First-principles data

HSE06 run on 4H-CSi, defect pair of the F interstitial and antisite Si on the C sublattice, k-type C site, M = 1 μB (q = +2), M = 0 μB (q = +1), metastable structure at q = +1 (remark: one charge is never the lowest (negative U); the carrier changes its orbital on the way; such barriers missed their lab check, and real ones can be far lower) finished: Marcus-theory energy barrier to electron capture, initial charge +2 = 1.75 eV, Marcus-theory energy barrier to hole capture, initial charge +1 = 0.05 eV
r2SCAN run on diamond cubic Si in Fd-3m, Zn on Si's site next to interstitial Cu, net spin 2 μB at charge +1 and 1 μB at charge 0 (remark: the spin is unsure; the carrier changes its orbital on the way; one charge would lose its carrier to a band; depends on the cell's size; such barriers missed their lab check, and real ones can be far lower) finished: Marcus-theory energy barrier to hole capture, initial charge 0 = 0.08 eV